Calculated properties

| compound | symmetry | system | theory | remark | result |
|---|---|---|---|---|---|
| cubic double perovskite Sr2AlSbO6 | - | +2.25% uniaxial deformation along [110] | GGA-PBE | - | directionally averaged hole effective mass (harmonic mean) 0.976 m0; strain energy per atom 4.601 meV atom⁻¹; uniaxial stress (+ tensile, − compressive) 5.554 GPa |
| ZnSiO3 | Cm | - | r²SCAN | doubtful | directionally averaged hole effective mass (harmonic mean) 1.478 m0 |
| tin selenide SnSe2 | - | freestanding sheet | GGA-PBE | - | directionally averaged hole effective mass (harmonic mean) 0.365 m0 |
| lead zirconium titanium oxide Pb2ZrTiO6 | P4/mmm | - | mBJ | - | directionally averaged hole effective mass (harmonic mean) 0.572 m0 |
| Ba2OCl2 | Cmmm | - | DFT-LDA | doubtful | directionally averaged hole effective mass (harmonic mean) 2.197 m0 |
| Cd4SeTe3 | Pmm2 | - | GGA-PBEsol | - | directionally averaged hole effective mass (harmonic mean) 0.134 m0 |
| indium aluminum nitride In2Al3N5 | R-3m | - | DFT-LDA | doubtful | directionally averaged hole effective mass (harmonic mean) 0.753 m0 |
| Be3Zn3SSe5 | P3m1 | - | GGA-PBEsol | - | directionally averaged hole effective mass (harmonic mean) 0.399 m0 |
| cubic Na2MoO4 | - | -0.5% uniaxial deformation along [001] | rev-vdW-DF2 | - | directionally averaged hole effective mass (harmonic mean) 6.299 m0 |
| In3AlO6 | R3 | - | GGA-PBEsol | doubtful | directionally averaged hole effective mass (harmonic mean) 2.429 m0 |
| lithium silver tantalum oxide LiAgTa2O6 | R32 | - | GGA-PBE | doubtful | directionally averaged hole effective mass (harmonic mean) 1.853 m0 |
| indium gallium aluminum oxide InGaAl2O6 | R3 | -3% uniaxial deformation along [11-20] | GGA-PBEsol | - | directionally averaged hole effective mass (harmonic mean) 2.086 m0; strain energy per atom 8.681 meV atom⁻¹; uniaxial stress (+ tensile, − compressive) -9.196 GPa |
| alpha-Cs3Sb2Cl9 | P321 | at 2 GPa | revPBE+D3(BJ) | - | directionally averaged hole effective mass (harmonic mean) 1.038 m0 |
| La4O4SSe | P2/m | +3.6% equibiaxial strain in (001), other strain components zero | GGA-PBE | - | directionally averaged hole effective mass (harmonic mean) 1.159 m0; strain energy per atom 32.74 meV atom⁻¹; average of the two in-plane principal stresses (tension taken as positive) 6.507 GPa |
| AgMgBO3 | P63/mmc | - | DFT-LDA | doubtful | directionally averaged hole effective mass (harmonic mean) 1.223 m0 |
| yttrium scandium aluminum nitride YScAlN3 | C2/m | -1.2% uniaxial deformation along [001] | GGA-PBE | - | directionally averaged hole effective mass (harmonic mean) 0.425 m0; strain energy per atom 0.742 meV atom⁻¹; uniaxial stress (+ tensile, − compressive) -1.755 GPa |
| sodium rhenium sulfide NaReS4 | I41/amd | - | GGA-PBEsol | - | directionally averaged hole effective mass (harmonic mean) 0.640 m0 |
| BiAsO4 | I41/a | -1% (001) biaxial strain | AM05 | - | directionally averaged hole effective mass (harmonic mean) 1.008 m0 |
| Ta2O5 | Cmmm | - | AM05 | - | directionally averaged hole effective mass (harmonic mean) 2.188 m0 |
| HfSi4C5 | I-4 | - | GFN1-xTB (tight binding) | doubtful | directionally averaged hole effective mass (harmonic mean) 5.733 m0 |
| Ag2TiWS6 | R3 | - | GGA-PBE | - | directionally averaged hole effective mass (harmonic mean) 0.882 m0 |
| rock-salt KBr | Fm-3m | at 3 GPa | GGA-PBE | - | directionally averaged hole effective mass (harmonic mean) 1.128 m0 |
| rock-salt CaSe | Fm-3m | +1.5% uniaxial strain along [110] | GGA-PBE | - | directionally averaged hole effective mass (harmonic mean) 0.408 m0; strain energy per atom 1.168 meV atom⁻¹; uniaxial stress (+ tensile, − compressive) 1.072 GPa |
| Ga2B3P5 | Imm2 | - | GGA-PBEsol | doubtful: the gap is so narrow that the bands may be inverted | directionally averaged hole effective mass (harmonic mean) 0.271 m0 |
| magnesium zinc oxide MgZnO2 | C2/m | +3% (001) biaxial strain | r²SCAN | - | directionally averaged hole effective mass (harmonic mean) 1.569 m0 |
| rutile HfO2 | P42/mnm | +1.6% biaxial strain in the (001) plane, other dimensions held | GGA-PBEsol | - | directionally averaged hole effective mass (harmonic mean) 2.073 m0; strain energy per atom 8.642 meV atom⁻¹; average of the two in-plane principal stresses (tension taken as positive) 7.163 GPa |
| lithium scandium cobalt hydride LiScCoH5 | P4/nmm | - | TPSS | doubtful: the gap is so narrow that the bands may be inverted | directionally averaged hole effective mass (harmonic mean) 0.519 m0 |
| GeSiO4 | F-43m | in the SnSiO4 lattice | r²SCAN | doubtful | directionally averaged hole effective mass (harmonic mean) 1.865 m0 |
| tantalum molybdenum rhenium sulfide TaMo2ReS8 | Pmm2 | - | vdW-DF-C09 | - | directionally averaged hole effective mass (harmonic mean) 0.745 m0 |
| PbSb2O6 | P-31m | - | GGA-PBEsol | - | directionally averaged hole effective mass (harmonic mean) 0.675 m0 |
| lead hafnium tin oxide Pb2HfSnO6 | Fm-3m | under 4.5 GPa | GGA-PBE | doubtful | directionally averaged hole effective mass (harmonic mean) 0.806 m0 |
| GeSSe | P3m1 | - | MS2 | doubtful: the gap is so narrow that the bands may be inverted | directionally averaged hole effective mass (harmonic mean) 0.526 m0 |